At the r²SCAN level, Rb2Pt(IO3)6 (R-3) shows a ΔH_f of -0.6 eV per atom.

According to r²SCAN, Na2Mn2TaSe6 (C2/m) has a ΔH_f of -1.0 eV per atom.

At the r²SCAN+rVV10 level, BiSbOSe2 (P4/nmm) shows a ΔH_f of -0.7 eV per atom.

At the r²SCAN level, ordered ZnIn1.5Ga4.5 (Immm) shows a ΔH_f of 0.1 eV per atom.

At the r²SCAN level, In3Ga12Sn (P4/mmm) shows a ΔH_f of 0.1 eV per atom.

At the r²SCAN level, CsPN2 (C2/c) shows a ΔH_f of -0.7 eV per atom.

According to r²SCAN+rVV10, CeCu3Cl8 (C2/m) has a ΔH_f of -1.3 eV per atom.

According to r²SCAN, Ca3Al (Cmcm) has a ΔH_f of -0.1 eV per atom.

At the r²SCAN level, NpIrSn (Amm2) shows a ΔH_f of -0.8 eV per atom.

According to r²SCAN+U, CuMg30FeO32 (P4/mmm) has a ΔH_f of -2.9 eV per atom.

According to r²SCAN, ordered YZnGe0.5Si0.5 (Pmmn) has a ΔH_f of -0.7 eV per atom.

According to r²SCAN, Sc2Fe3Al9 (C2/c) has a ΔH_f of -0.4 eV per atom.

At the r²SCAN level, La6RhIrPt2 (R3) shows a ΔH_f of -0.9 eV per atom.

According to r²SCAN, Ti6NbAl5 (Cmmm) has a ΔH_f of -0.4 eV per atom.

At the r²SCAN level, LaRhC2 (Cc) shows a ΔH_f of -0.5 eV per atom.

According to r²SCAN, LaMg2H7 (P41212) has a ΔH_f of -0.4 eV per atom.

In the lab, Na2PbO3 (phase not stated) shows a formation enthalpy of -205 kcal/mol, or -1.48 eV/atom (298 K). At the r²SCAN level, sodium plumbate (C2/m) shows a ΔH_f of -1.5 eV per atom.

According to r²SCAN, BaCo2Ga2 (Fddd) has a ΔH_f of -0.1 eV per atom.

At the r²SCAN+rVV10 level, MoBr6 (R-3) shows a ΔH_f of -0.5 eV per atom.

At the r²SCAN level, P2SeO7 (Pa-3) shows a ΔH_f of -1.6 eV per atom.

According to r²SCAN, Na2InCrS4 (P2/m) has a ΔH_f of -1.2 eV per atom.

At the r²SCAN level, PdPtAuSn (F-43m) shows a ΔH_f of -0.3 eV per atom.

At the r²SCAN+U level, Ca2CuRuO6 (P21/c) shows a ΔH_f of -2.0 eV per atom.

At the r²SCAN+rVV10 level, Sr2YS3 (Fddd) shows a ΔH_f of -2.4 eV per atom.